isolated Fe⁰–Sn⁰ atom pair, lowest electronic state found, head-on collision, by centre-of-mass energy; scalar-relativistic LDA (remark: not checked against measurements); distance of closest approach (at 1000 eV) 0.612 Å; distance of closest approach (at 3000 eV) 0.4385 Å
a-In–Ga–Zn–O with cation ratio In:Ga:Zn = 4:1:1, In atom (with a share of the trapped electrons; neighbours O at 2.10, 2.15, 2.18 and 2.33 Å; nearest metal In at 3.04 Å; 5.82 Å from the defect) at interstitial H (charge -1; as a hydroxyl; nearest metals Ga at 2.4 Å, In at 2.6 Å, In at 2.7 Å, In at 2.8 Å and In at 3.2 Å); LAK ΔSCF on r²SCAN geometries (remark: not checked against measurements; a learned potential made the glass; metals trap two of the electrons, and in HSE06 such forms are almost never as stable as charge +1; includes a lasting rearrangement of the glass; without the cell's charged background, about 0.2 eV higher per unit of positive charge); core-level In 3d binding-energy shift (relative to its element's mean in the defect-free film) -0.51 eV
gaseous GaHF, name: fluorohydridogallium; ωB97X-D3(BJ); zero-point energy 0.184 eV
(0001) surface of β-Si₃N₄ bearing 6.0 NH₂ and 6.0 NH per square nanometer, band of the Si-N stretch of NH2 bonded to Si (mixed with the motion of the slab's own bonds; 3 modes per cell) at the reacting site before the step N-H* + Hf(OMe)4 → N-Hf(OMe)3* + MeOH, 1.5 nm² cell; r²SCAN+rVV10 (remark: such values missed their lab check in r2SCAN+rVV10); harmonic wavenumber (intensity-weighted mean) 835 cm-1; harmonic wavenumber with D in place of H 792 cm-1
Y-substituted polar orthorhombic Hf₀.₅Zr₀.₅O₂ with Y on 6.25% of cation sites and 1.56% of the O sites vacant to compensate it, (111) film at -3% biaxial strain, one quasi-random Hf15Zr15Y2O63 cell, single domain, axis 1 the long one and 3 along the polarization as counted from fluorite; DFT (PBEsol) (remark: not checked against measurements); elastic constant C11 404 GPa; elastic constant C22 393 GPa; elastic constant C33 381 GPa; elastic constant C23 139 GPa; elastic constant C13 154 GPa; elastic constant C12 186 GPa
(001)-oriented ferroelectric KNbO₃ film (P4mm) sandwiched between short-circuited nickel-terminated NiAl(001) electrodes, 17 cation planes thick, ending in KO, CsCl-type NiAl strained to fit the film, abrupt single-domain model, planes counted from the interface that the polarization points away from; r²SCAN+rVV10 (remark: not checked against measurements); density of states at the Fermi level in cation plane 13 1.9e-05 per eV per cation; density of states at the Fermi level in cation plane 14 0.0032 per eV per cation; density of states at the Fermi level in cation plane 15 0.00023 per eV per cation; density of states at the Fermi level in cation plane 16 0.031 per eV per cation; density of states at the Fermi level in cation plane 17 0.018 per eV per cation
aqueous cleavage of the Al-O bond of [AlF2(H2O)3-OH2]⁺ by water, 3 further explicit waters, in pure water, water exchange; r²SCAN-D4/SMD//B3LYP-D4 (remark: this method missed its lab check; the change with temperature is unreliable; ωB97M-V's barriers on metals are below measured ones); log10 of the Eyring rate per bond in s⁻¹ (80 °C, in pure water) 7.9; log10 of the Eyring rate per bond in s⁻¹ (160 °C, in pure water) 7.6
SrTiO₃ with the perovskite structure, (111) film at -2% biaxial strain, space group P-1, pseudocubic axes a ≤ b ≤ c; r²SCAN+rVV10 (remark: not checked against measurements); lattice constant a 3.855 Å; lattice constant b 3.864 Å; lattice constant c 3.868 Å; volume per formula unit 57.57 Å³; mean bond angle at the anions that join octahedra 171.3 degrees; largest deviation of a cell angle from 90° 1.4 degrees